First-principles data

With HSE, we obtain for a Ta vacancy in a stack of monoclinic HfO2(001) between TaC(001) electrodes (electrode termination layer at interface 1, bonded to 5 C and 1 O atoms, sheet density 7.5×10¹³/cm²) (remark: one site in one model; only its sign was checked against measurements) a shift of the electron barrier (positive if the effective work function rises) of 0.17 eV.
With r²SCAN, we obtain for Al on Ta's site in a stack of amorphous HfO2 between TaN(001) electrodes with 4.8 more O per nm² (in the electrode's outer plane at interface 1, at a site bonded to 5 N + 1 O, 8.0×10¹³ per cm²) (remark: one site in one model; only its sign was checked against measurements) a shift of the electron barrier (positive if the effective work function rises) of 0.02 eV.
Calculations on Al at Hf's lattice site in an m-HfO2(010) stack between W(110) electrodes (3.0 Å from the electrode surface plane at interface 1, coordinated by 5 O, 9.4×10¹³ cm⁻²) with GGA-PBEsol (remark: one site in one model; only its sign was checked against measurements) yield a shift of the electron barrier (positive if the effective work function rises) of 0.05 eV.
Calculations on the O site occupied by Cl in a stack of amorphous SiO2 between two TaN(001) contacts with an extra 4.0 O per nm² (2.5 Å from the outermost atomic plane of the electrode at interface 1, coordinated by 1 Si and 1 Ta, 8.0×10¹³ cm⁻²) with HSE (remark: one site in one model; only its sign was checked against measurements) yield a shift of the electron barrier (positive if the effective work function rises) of -0.43 eV.
With GGA-PBEsol, we obtain for C at O's lattice site in an m-HfO2(010) stack between Pt(111) electrodes (1.3 Å from the outermost atomic plane of the electrode at interface 1, coordinated by 2 Hf and 1 Pt, 9.4×10¹³ cm⁻²) (remark: one site in one model; the defect moves or rebonds away from this site; only its sign was checked against measurements) a shift of the electron barrier (positive if the effective work function rises) of -0.16 eV.
With HSE, we obtain for F on O's site in a stack of monoclinic ZrO2(010) between TiN(001) electrodes (2.0 Å from the electrode's outer plane at interface 1, at a site bonded to 1 Ti + 2 Zr, 9.2×10¹³ per cm²) (remark: one site in one model; only its sign was checked against measurements) a shift of the electron barrier (positive if the effective work function rises) of -0.13 eV.
With LAK, we obtain for interstitial H in a stack of amorphous Al2O3 between W(110) electrodes (1.1 Å from the electrode's outer plane at interface 1, 8.8×10¹³ per cm²) (remark: one site in one model; another form of the defect shifts it differently; only its sign was checked against measurements) a shift of the electron barrier (positive if the effective work function rises) of -0.17 eV.
With GGA-PBEsol, we obtain for Nb replacing Si in the Mo(110) / a-SiO2 / Mo(110) stack with 1.8 O atoms per nm² in excess (2.6 Å from the electrode surface plane at interface 1, coordinated by 4 O, 8.9×10¹³ cm⁻²) (remark: one site in one model; includes a wider rearrangement of the stack; only its sign was checked against measurements) a shift of the electron barrier (positive if the effective work function rises) of 0.14 eV.